First-principles data

| Compound | Symmetry | System | Theory | MLIP-based SCPH lowest static phonon frequency of the superlattice at 77 K [cm^-1] | Static frequency of the softest cell-doubling mode at 77 K (SCPH, machine-learned potential) [cm^-1] | Static SCPH frequency of the lowest zone-center optical mode at 77 K using an MLIP [cm^-1] | Static frequency of the lowest Γ-point optical phonon, if polar, at 77 K from SCPH with a machine-learned potential [cm^-1] | Lattice anharmonicity σ for thermal plus zero-point displacements at 77 K by SCPH with a machine-learning force field | MLIP-based SCPH volume V at T = 77 K [Å³ per atom] |
|---|---|---|---|---|---|---|---|---|---|
| B$_{2}$F$_{7}$K | Pca2$_{1}$ | temperature: 77 | PET-MAD, anharmonic (SCPH), on a structure that the potential relaxed and DFT didn't | -3 | -3 | 12 | 12 | 0.25 | 13.69 |